First-principles data

Ga2PN in Cm by r²SCAN -> mean distance from N to its 4 nearest neighbours 2.048 Å, mean distance from P to its 4 nearest neighbours 2.286 Å
In2Ga2PSbN2 in #6 by r²SCAN -> mean distance from N to its 4 nearest neighbours 2.137 Å